Simulation summary

1. NaMgAu₂In₂ (P3̄m1, trigonal): PBEsol K0 56 GPa
2. ordered In₀.₇₅Ga₀.₂₅Te (R3m, rhombohedral): rVV10 K0 24 GPa
3. tellurium (Te) (P3₁21, trigonal), at 2 GPa: r2SCAN K0 34 GPa; vs lab value: Te (P3121) at ambient pressure: bulk modulus 24 GPa
4. NbMo2Cu (P4/mmm): PBEsol K0 225 GPa
5. SnGe₄Pb (P3m1, trigonal): PET-OMAD-S (machine-learned potential) K0 48 GPa
6. ordered Ba₀.₇₅Ca₀.₂₅S (Cmmm, orthorhombic): PET-OMAD-S (machine-learned potential) K0 49 GPa
7. Ba₂GaTaO₆ (Fm3̄m, cubic): r2SCAN K0 173 GPa
8. B₃As₂N (Cmc2₁, orthorhombic): PET-OMAD-S (machine-learned potential) K0 184 GPa
9. Fe₃GaPb₂ (P6/mmm, hexagonal): MACE-MPA-0 (machine-learned potential) K0 88 GPa
10. TiAlAg₂ (Cmcm, orthorhombic): PBEsol K0 124 GPa
11. CuHg₂AlTeS₃ (P1, triclinic): PBEsol K0 64 GPa
12. Cd₂GeSiBi₄ (I4̄, tetragonal): PET-MAD-S 1.6 (machine-learned potential) K0 41 GPa